At the vdW-DF-C09 level, ZnSnSb2 (I-42d) (-3% uniaxial strain along [110]) (remark: without LO-TO splitting) shows a highest zone-center phonon frequency of 227 cm-1.
At the CHGNet 0.3.0 (machine-learned potential) level, Pt8NiPd (No. 83) ((001) plane strained biaxially by -0.8%) (remark: without LO-TO splitting) shows a highest zone-center phonon frequency of 147 cm-1.
According to DFT (PBEsol), Li6YLuAs4 (No. 12) ((100) plane strained biaxially by +1%) (remark: without LO-TO splitting) has a highest zone-center phonon frequency of 457 cm-1.
According to r2SCAN+D3(BJ), IrSF (No. 156) (pressure: 2 GPa) (remark: without LO-TO splitting) has a highest zone-center phonon frequency of 479 cm-1.
According to PET-OMAD-S (machine-learned potential), TaTiGe2Si2 (No. 5) (remark: without LO-TO splitting) has a highest zone-center phonon frequency of 367 cm-1.
According to PET-OMAD-S (machine-learned potential), rock salt YN (No. 225) ((001) plane strained biaxially by +1.5%) (remark: without LO-TO splitting) has a highest zone-center phonon frequency of 269 cm-1.
At the EAM (force field) level, Pd4Cu3 (No. 146) (remark: without LO-TO splitting) shows a highest zone-center phonon frequency of 213 cm-1.
According to r2SCAN meta-GGA, Ca4Sn2Te7Se (No. 6) (remark: without LO-TO splitting) has a highest zone-center phonon frequency of 198 cm-1.
At the MACE-MPA-0 (machine-learned potential) level, LaPt2PdSi2 (No. 164) (remark: without LO-TO splitting) shows a highest zone-center phonon frequency of 288 cm-1.
According to PET-OMAD-S (machine-learned potential), Y3Ag2 (Cmmm) (remark: without LO-TO splitting) has a highest zone-center phonon frequency of 159 cm-1.
At the DFT (PBEsol) level, SrCdOSe (No. 186) (at the lattice parameters of BaCdOSe) (remark: without LO-TO splitting) shows a highest zone-center phonon frequency of 484 cm-1.
According to SevenNet-0 (machine-learned potential), YMg2SbO6 (No. 146) (remark: without LO-TO splitting) has a highest zone-center phonon frequency of 665 cm-1.
At the DFT (PBEsol) level, VGe (P213) (remark: without LO-TO splitting) shows a highest zone-center phonon frequency of 338 cm-1.
According to r2SCAN meta-GGA, GaSbO4 (No. 12) (remark: without LO-TO splitting) has a highest zone-center phonon frequency of 932 cm-1.
At the r2SCAN meta-GGA level, Cs2TlVSe4 (No. 121) (-0.75% axial strain in the [110] direction) (remark: without LO-TO splitting) shows a highest zone-center phonon frequency of 380 cm-1.
At the DFT-LDA level, CaMgZn2In (No. 119) (remark: doubtful: it relaxed to a cell whose proportions differ from the given one's by over 8%; without LO-TO splitting) shows a highest zone-center phonon frequency of 259 cm-1.